Computed values

interstitial H in a non-crystalline In-Ga-Zn mixed oxide (In:Ga:Zn = 10:1:1 by moles of metal), site-averaged, Fermi level at the conduction band minimum (n-type limit), ½H2 reference by HISS (remark: a learned potential made the glass; not checked against measurements) → formation energy in charge state +1 -0.98 eV, defect formation energy for q = -1, with only the hydride counted at q = -1 0.97 eV
amorphous GaF3 model, reaction Ga* + 3 F* + Hhfac(g) → Ga vacancy + GaF2(hfac)(g) + HF(g) at a top Ga atom (originally bonded to 5 F), lateral cell area of 1.39 nm² by rev-vdW-DF2//r2SCAN+rVV10 (remark: r2SCAN+rVV10 missed its lab check on which materials etch; one site of one small amorphous model) → overall reaction energy per atom removed 1.77 eV
monoclinic HfO2, space group P21/c, with Y on 6.25% and Ta on 6.25% of cation sites, fully relaxed, single Hf28Y2Ta2O64 SQS by LDA (remark: not checked against measurements) → energy difference from the polar Pca2_1 phase, E − E(Pca2_1) -42.3 meV per formula unit
melt-quenched amorphous InGaZnO4 (quench rate 3 K/ps), O atom (neighbours Zn at 1.97 Å (which has 4 O), Zn at 2.13 Å (5 O), In at 2.18 Å (6 O), In at 2.21 Å (5 O)), undefected host, quenched structure no. 8 by HSE06 ΔSCF on r2SCAN geometries (remark: not checked against measurements; a learned potential made the glass) → EB(O 1s) − ⟨EB(O 1s, defect-free film)⟩ 0.14 eV
C54 TiSi2 with Mn substituted on Si sites at the (011) twin boundary, area per solute 1.13 nm², axis convention a < b < c by r2SCAN (remark: not checked against measurements) → min E_seg vs. substitutional solute in bulk TiSi2 (E_seg < 0: segregation favored) -0.31 eV
a-In-Ga-O (cation ratio In:Ga = 3:1), O atom (bonded to 2 In and 1 Ga; 2.95 Å from the defect) at an O vacancy (charge 0; the missing O was bonded to 2 In and 1 Ga; nearest metals Ga at 1.6 Å, In at 2.0 Å, In at 2.6 Å, In at 2.9 Å and In at 3.7 Å) by r2SCAN (remark: such values missed their lab check; a learned potential made the glass) → ¹⁷O C_Q 5.83 MHz, asymmetry parameter of the nuclear quadrupole interaction 0.38
Be + Mn system (two neutral atoms in free space), lowest electronic state found, relative to the separated-atom limit by scalar-relativistic LDA (remark: not checked against measurements) → interatomic potential at 0.8 Å 44.83 eV, interatomic potential at 0.9 Å 26.02 eV, interatomic potential at 1 Å 15.38 eV, interatomic potential at 1.1 Å 9.364 eV, interatomic potential at 1.2 Å 5.851 eV, interatomic potential at 1.3 Å 3.632 eV
breaking of the silicon-silicon bond in Si(OH)2F-SiH3 (a molecular model of silicon) by the OH⁻ ion in water, 1 M etchant, 3 more waters treated explicitly, associative channel by DLPNO-CCSD(T)/CBS//B3LYP-D4 plus ωB97M-V/SMD solvation (remark: this method missed its lab check) → relative Gibbs energy of the post-reaction complex (25 °C, separated reactants as zero) -133.6 kJ/mol
aqueous half-reaction [MoOF4(OH)]⁻ + H⁺ + e⁻ ⇌ [MoOF4(H2O)]⁻ by ωB97M-V/SMD//B3LYP-D4 with no outer waters (remark: this method missed its lab check; the method's mean absolute error on like measurements is 0.49 V) → standard-state reduction potential referenced to SHE 0.99 V
H-covered Si0.5Ge0.5(001)-2×1, strained to the lattice of Si (−2.0%), reaction Ge2H6(g) + H* → GeH3* + GeH4(g) (exchange with a surface group; the molecule's Ge atom gives one of its own H atoms to the leaving group, and takes the surface's) at a surface Si atom, 2.36 nm² cell by rev-vdW-DF2//r2SCAN+rVV10 (remark: not checked against measurements; a lower path may exist; one random arrangement of the alloy) → transition-state energy relative to the adsorbed state 1.66 eV, ΔETS with reactants at infinite separation as reference 1.31 eV, reverse barrier from the adsorbed products 1.62 eV, maximum uphill energy along the full pathway through desorption, from any state to any later one 1.66 eV
Lu3Ge4 (Cmcm, #63), relaxed using the r2SCAN functional, a the shortest axis and c the longest by LAK + Boltzmann transport with a constant mean free path (remark: the same calculation in r2SCAN missed its lab check) → single-band carrier concentration at 295 K from the absolute value of the mean RH 1.05 ×10²² cm⁻³, Hall mobility μH at 295 K per nanometer of mean free path 2.25 cm2/V·s
N-substituted TiO2 (rutile phase, 2 N replacing O, 1 O vacancy, 8 f.u. cell), most stable arrangement identified, unstressed, Imm2 (No. 44), ideal rutile frame with a ≤ b, mechanically clamped monodomain at 0 K by PBEsol (remark: the same calculation in r2SCAN+rVV10 missed its lab check; undoped rutile TiO2 comes out much too soft) → dielectric constant along c between fields of ±1 MV/cm 101, ΔPc at 1 MV/cm 8.87 μC/cm2, stored energy density at 1 MV/cm along the c axis 4.33 J/cm³
MoF on Si-terminated Mo5Si3(110) by RPBE//rev-vdW-DF2 (remark: the same calculation in rev-vdW-DF2 missed its lab check) → formation energy with Mo(s), HF(g) and H2(g) as reference states -0.43 eV
SiO2(101) surface in the α-cristobalite phase with a silanol number of 4.9 OH/nm² (single silanols), etch step (*O)3HfF + H2O(g) → (*O)2HfF(OH)···*OH (H2O adding across the Hf-O back bond; Hf in place of the reacting Si atom), periodic slab with a lateral area of 1.63 nm² by RPBE//r2SCAN+rVV10 (remark: not checked against measurements) → ΔE_ads prior to reaction (< 0 when bound) -0.52 eV, E(product) − E(separated reactants) 0.18 eV, relative energy of the product at the best site found (separated reactants as zero) -0.17 eV
gas-phase dissociation RuMe3 → RuMe2 + CH3 by ωB97M-V//ωB97X-D3(BJ) (remark: not checked against measurements) → BDE at 0 K 2.40 eV
free-standing (100) slab of antipolar orthorhombic (Pbca) HfO2 with 6 cation layers, indexed in a 10.0 × 5.2 × 5.0 Å basis, double-sided HCl adsorption, 1 per side per 26 Å² cell by LDA on r2SCAN+rVV10 geometries (remark: not checked against measurements; sensitive to the arrangement of H) → absolute electrostatic potential energy difference between the vacuum regions on either side of the slab 0.00 eV